Formula, Symmetry, Functional, Average distance from the Zn site to its 6 nearest neighbors [Å]
Hf1 N6 Ti2 Zn3, "C2/m, No. 12", DFT-HSE06, 2.238
Ca1 O6 Sr1 Te1 Zn1, "Cm, No. 8", DFT-r2SCAN, 2.089
Si1 Zn1, "P2₁/m, No. 11", DFT-r2SCAN, 2.607
ZnBiS2Cl, C2/m, DFT-r2SCAN, 2.540
Pb2 Sn1 Te4 Zn1, "P2/m, No. 10", DFT-r2SCAN, 2.992
Hg1 Pb3 Te6 Zn2, "C2/m, No. 12", DFT-PBEsol, 2.882
PbZnBr2I2, C2/m, r²SCAN+D3(BJ), 2.800